According to PBEsol, LuYNi4Si4 [C2/m] ((001) in-plane biaxial strain of +0.75%) has a volume of 14.5 Å³ per atom.